First-principles data

With r2SCAN, we obtain for LiNb<sub>5</sub>O<sub>8</sub> [P2<sub>1</sub>/c] a net magnetic moment μ of 0.00 μ_B/atom.

Calculations on Zn<sub>9</sub>Ge<sub>8</sub>Ta<sub>2</sub>O<sub>30</sub> [R3] with r2SCAN yield a net magnetic moment μ of 0.00 μ_B/atom.

With r2SCAN, we obtain for Sc2TaC2Br [P63/mmc] a net magnetic moment μ of 0.00 μ_B/atom.

With r2SCAN, we obtain for MgTa<sub>2</sub>N<sub>4</sub> [Cmcm] a net magnetic moment μ of 0.00 μ_B/atom.

Calculations on Mn<sub>2</sub>AlTe<sub>4</sub> [Fd-3m] with r2SCAN yield a net magnetic moment μ of 1.28 μ_B/atom.

With r2SCAN, we obtain for Ag<sub>3</sub>Sn [Amm2] a net magnetic moment μ of 0.00 μ_B/atom.

With HSE06, we obtain for gurimite (Ba<sub>3</sub>V<sub>2</sub>O<sub>8</sub>) a net magnetic moment μ of 0.00 μ_B/atom.

With r²SCAN+rVV10, we obtain for Hg<sub>8</sub>AlSbSi<sub>2</sub>Te<sub>16</sub> [P-4] a net magnetic moment μ of 0.00 μ_B/atom.

Calculations on Y4Al2C5 [P2/m] with r2SCAN yield a net magnetic moment μ of 0.00 μ_B/atom.

Calculations on CsHf<sub>6</sub>O<sub>11</sub>N [C2/c] with r2SCAN yield a net magnetic moment μ of 0.00 μ_B/atom.

With r²SCAN+rVV10, we obtain for Cs<sub>3</sub>BiTe<sub>3</sub> [P2<sub>1</sub>3] a net magnetic moment μ of 0.00 μ_B/atom.

With r²SCAN+rVV10, we obtain for CaAg<sub>2</sub>MgF<sub>6</sub> [P2<sub>1</sub>/c] a net magnetic moment μ of 0.00 μ_B/atom.

Calculations on IrSi<sub>2</sub> [C2/m] with r2SCAN yield a net magnetic moment μ of 0.00 μ_B/atom.

With r2SCAN, we obtain for Li<sub>3</sub>Ti<sub>3</sub>Mo<sub>4</sub>Si<sub>4</sub>N<sub>16</sub> [P3m1] a net magnetic moment μ of 0.00 μ_B/atom.

Calculations on Re<sub>2</sub>PtC [R-3m] with r2SCAN yield a net magnetic moment μ of 0.00 μ_B/atom.

Calculations on RbGeCl3 [Pna21] with r²SCAN+rVV10 yield a net magnetic moment μ of 0.00 μ_B/atom.

Calculations on Sc<sub>5</sub>GeS<sub>5</sub> [C2/m] with r2SCAN yield a net magnetic moment μ of 0.00 μ_B/atom.

Calculations on Mg2SnS4 [P4122] with r²SCAN+rVV10 yield a net magnetic moment μ of 0.00 μ_B/atom.

With r²SCANh, we obtain for LiNb<sub>6</sub>O<sub>12</sub> [P2<sub>1</sub>/c] (remark: the magnetic order is undecided) a net magnetic moment μ of 0.00 μ_B/atom.

With r2SCAN, we obtain for Zr<sub>4</sub>MoGe<sub>3</sub> [I4/mcm] a net magnetic moment μ of 0.00 μ_B/atom.

With r2SCAN, we obtain for BiCuBr<sub>4</sub> [P-1] a net magnetic moment μ of 0.00 μ_B/atom.

With r2SCAN, we obtain for KRu2S2 [I4/mmm] a net magnetic moment μ of 0.00 μ_B/atom.

Calculations on Nb3O7 [C2/m] with r2SCAN (remark: the magnetic order is undecided) yield a net magnetic moment μ of 0.06 μ_B/atom.

Calculations on Ag9Au17Sb [Imm2] with r2SCAN yield a net magnetic moment μ of 0.00 μ_B/atom.